Task: estimate the TM result for Ta<sub>2</sub>NbVN<sub>4</sub> (tantalum niobium vanadium nitride) [No. 25].
Answer: N(E) within ~0.2 eV of E<sub>F</sub> 0.066 states/eV per atom